First-principles data

We ran DD-r2SCANH on La<sub>2</sub>GeBr<sub>2</sub> (space group R-3m) and found that its computed band gap E<sub>g</sub> is 1.0 eV. We ran r2SCAN+rVV10 on Ba<sub>2</sub>SnI<sub>6</sub> (space group R-3m) (in the Sr<sub>2</sub>SnI<sub>6</sub> lattice) and found that its computed band gap E<sub>g</sub> is 2.0 eV. When C<sub>4</sub>H<sub>12</sub>I<sub>4</sub>N<sub>2</sub> (space group P-1) (under an applied pressure of 9 GPa) is calculated with M06-2X, the computed band gap E<sub>g</sub> is 4.6 eV. When KH<sub>2</sub>PO<sub>3</sub>Se (space group Cm) ([100]–[010] shear strain: +2.4%) is calculated with PBEsol, the computed band gap E<sub>g</sub> is 3.8 eV.